First-principles data

compound & space group & system & theory & result & observed \\
\hline
rocksalt SrO & - & (001) biaxial strain, ε = +0.8% & DFT (r2SCAN) & lowest optical phonon frequency at Γ (imaginary shown as negative) 196.9 cm^-1; ⟨ε_∞⟩ 3.510; polarization-averaged long-wavelength refractive index 1.874; birefringence n_∥ − n_⊥ relative to the optic axis 0.002 & unstrained SrO (Fm-3m): refractive index 1.87 (average index); unstrained SrO (rocksalt, Fm-3m): electronic permittivity 3.46 \\
RuCo2NiSi8 & P4/mmm & +3% biaxial strain in the (001) plane & DFT (r2SCAN) & intrinsic resistivity at 300 K 36.5 μΩ cm & - \\
AlCu & Pm-3m, #221 & (001) in-plane biaxial strain of +2.4%, no out-of-plane cell relaxation & hybrid DFT (HSE06) & calculated E_gap 0.00 eV & unstrained AlCu (C2/m): band gap 0 eV (metallic, no gap) \\
Nb3Ti2Mo & Amm2 & - & DFT (r2SCAN) & electronic density of states near the Fermi level (within about 0.2 eV) 1.517 states/eV per atom; polarization-averaged intraband plasma energy 5.118 eV; direction-averaged ρλ 6.822 10⁻¹⁶ Ω m² & - \\